First-principles data

[MACE-MPA-0 (machine-learned potential)] Fe₂CoNi [P4/mmm, #123]: bulk modulus K = 181 GPa
[PET-OMAD-S (machine-learned potential)] In₃PAsSb [P3m1, #156]: bulk modulus K = 52 GPa